Calculated properties

r²SCAN predicts that SrCoNiSi2 (space group I-4m2) has a ρλ figure of merit along the worst transport axis of 21.1 ×10⁻¹⁶ Ω m².
r²SCAN predicts that La3Co2Si4 (space group No. 12) has an average QTAIM charge of La of 1.34 e, an average QTAIM charge of Co of -0.64 e and an average QTAIM charge of Si of -0.69 e.
r²SCAN predicts that Zr5Ga3O (space group No. 193) has a C11 of 250 GPa, a C12 of 99.9 GPa, a C13 of 75.6 GPa, a C33 of 225 GPa and a C44 of 88.3 GPa.
r2SCAN+U predicts that LiScPuCl6 (space group P-31c) has a volume of 25 Å^3/atom.
HSE06 gives BaSnGe (space group No. 156) a computed E_gap of 0.1 eV.
r²SCAN gives La2Pd4AgGe3 (space group No. 115) (remark: metallic, and in good metals electrons carry most of the heat) a Pugh's ratio B/G of 4.90, a longitudinal wave speed c_L of 4.10 km/s, a transverse acoustic velocity of 1.64 km/s, an average elastic wave velocity v_m of 1.86 km/s, a θ_Debye of 205 K and a κ_min of 0.56 W/m·K.
HSE06 predicts that CsHF (space group No. 139) has a computed E_gap of 7.4 eV.
r2SCAN+rVV10 predicts that Ba6IrSb2 (space group No. 14) has an on-site magnetic moment m_Ir of -0.04 μB.
r²SCAN gives Hf2ZrBi (space group No. 123) a 6p-projected electron count per Bi site in the occupied bands of 3.6 and a centroid of the occupied Bi 6p PDOS (E_F = 0) of -3.53 eV.
r2SCAN + spin-orbit coupling gives Mn2Ni3As (space group No. 166) a MAE/V of -0.69 MJ/m³, a magnetic anisotropy energy (MAE) of -0.16 meV per magnetic atom and a spin magnetization μ₀M of 1.42 T.
r²SCAN predicts that nickel monoaluminide (space group No. 12) has an ε_2 at 3 eV excluding the intraband (Drude) term of 12 and an ε_2 at 5 eV excluding the intraband (Drude) term of 11.
HSE06 predicts that KPuO4 (space group No. 15) has a computed E_g^dir of 3.29 eV.
r²SCAN predicts that lithium thioantimonate (space group No. 31) has an effective electron mass in the a direction of 0.67 m_0, a m_e*[001] of 1.0 m_0 and a conduction-band effective mass along b of 5.8 m_0.
r²SCAN gives La2Au2Al (space group No. 12) a volume of 25 Å^3/atom.
r²SCAN gives ScMg3Ag2 (space group No. 194) a nearest-neighbour Mg–Ag distance of 2.75 Å, a nearest-neighbour Mg–Mg distance of 3.01 Å and a nearest-neighbour Sc–Ag distance of 3.09 Å.
r²SCAN predicts that BaSiB2Se6 (space group No. 1) has a V_zz at the Ba nucleus of 1.62 ×10²¹ V/m², a quadrupole asymmetry parameter for barium of 0.20, a magnitude of e²qQ/h at the Ba site of 9.26 MHz, a highest zero-field quadrupole resonance frequency of the Ba nuclei of 4.66 MHz, a V_zz at the Si nucleus of -0.87 ×10²¹ V/m² and a quadrupole asymmetry parameter for silicon of 0.75.